Computed values

We ran r2SCAN+rVV10 on the reaction Al* + CH3OH(g) → Al(OCH3)* + H* (on O) at a top Al atom (originally bonded to 3 O) on α-Al$_2$O$_3$ (0001), clean surface (1.37 nm² surface cell) (remark: not checked against measurements) and found that its energy change on ligand uptake is -1.79 eV.
We ran rev-vdW-DF2//r2SCAN+rVV10 on the reaction Hf* + F* + HCOOH(g) → Hf(HCOO)* + HF(g) at a top Hf atom (originally bonded to already come out onto the surface, 6.3 Å from its site, and has 6 F) on fluorinated monoclinic HfO2(-111), with 18.3 F per nm² (in a rebuilt form of the surface, 1.31 nm² cell) (remark: not checked against measurements; the surface has many rebuilt forms, and lower ones may exist; the surface is metastable, as it has a lower form) and found that its energy change on ligand uptake is 0.07 eV.
We ran ωB97M-V//r2SCAN+rVV10 on the reaction Zr* + F* + Sn(acac)2(g) → Zr(acac)* + SnF(acac)(g) at a top Zr atom (originally bonded to 6 F) on β-ZrF4(-111) (1.80 nm² cell) (remark: not checked against measurements) and found that its energy change on ligand uptake is -0.63 eV.
We ran r2SCAN+rVV10 on the reaction Al(C2H5)2* + F* + Zn(C2H5)2(g) → Al(C2H5)3* + ZnF(C2H5)(g) at a top Al atom (originally bonded to 5 F) on amorphous-phase AlF$_3$ (1.39 nm² surface cell) (remark: not checked against measurements; a state may be metastable; one site of one small amorphous model) and found that its energy change on ligand uptake is 1.88 eV.
We ran RPBE//r2SCAN+rVV10 on the reaction Zn(CF3COO)* + F* + CF3COOH(g) → Zn(CF3COO)2* + HF(g) at a top Zn atom (originally bonded to 4 F and 1 O) on fluorinated (10$\bar{1}$0) facet of wurtzite-phase ZnO carrying 11.9 F per square nanometre (1.34 nm² surface cell) (remark: not checked against measurements; the surface is metastable, as it has a lower form) and found that its energy change on ligand uptake is -0.01 eV.
We ran HSE06-D3(BJ)//r2SCAN+rVV10 on the reaction ZrBr3* + F* + HBr(g) → ZrBr4* + HF(g) at a top Zr atom (originally bonded to 6 F) on β-ZrF4(100) (1.54 nm² cell) (remark: not checked against measurements; a state may be metastable) and found that its energy change on ligand uptake is 0.83 eV.
We ran rev-vdW-DF2//r2SCAN+rVV10 on the reaction Hf(OCH3)3* + CH3OH(g) → Hf(OCH3)4* + H* (on O) at a top Hf atom (originally bonded to 6 O) on clean ($\bar{1}$11)-oriented slab of monoclinic HfO$_2$ (1.31 nm² surface cell) (remark: not checked against measurements; a state may be metastable) and found that its energy change on ligand uptake is -0.70 eV.